Computed values

| Compound | Symmetry | System | Method | Result |
|---|---|---|---|---|
| SrGeN | P4/nmm | - | anisotropic Eliashberg theory in PBEsol | T_c (aniso. Eliashberg) 2.2 K |
| monoclinic TiPN3 | #9 | - | HSE06 | calculated minimum direct band gap 3.46 eV |
| orthorhombic Y2Ir | #62 | - | r²SCAN | degree of current spin polarization (negative when minority-spin dominated) 0.0 %; minimum directional plasma frequency 1.89 eV; max. eigenvalue of the ω_p tensor 3.47 eV; ρ × λ 19.3 10⁻¹⁶ Ω m²; (ρλ)_min (best transport axis) 11.8 10⁻¹⁶ Ω m²; product of bulk resistivity and mean free path along the least favourable axis 36.2 10⁻¹⁶ Ω m² |
| orthorhombic Ge2Se3 | #36 | - | r²SCAN, of the electrons alone, at long wavelengths | birefringence 0.295; refractive index 2.803 |
| MgGa2Br8 | P-3m1 | - | r²SCAN+rVV10 | ρ 4.20 g/cm3; decomposition energy ΔE_d (compound minus competing phases) 32 meV per atom; cohesive energy E_c 2.90 eV per atom |
| orthorhombic MgNiB | #62 | wavelength: 250, thickness: 10 | PBEsol, from the optical spectrum | plasma frequency of the conduction electrons 3.71 eV |
| monoclinic RbVB2O6 | #14 | - | r²SCAN | magnetization M 0.00 μB per atom |
| trigonal Ba15Be4O12Te7 | #164 | - | an independent-particle absorption spectrum (r²SCAN, shifted to HSE06's gap) | refractive-index anisotropy at 589 nm 0.200; real part of the complex refractive index at 589 nm 2.18; calculated optical absorption edge minus bandgap 0.19 eV |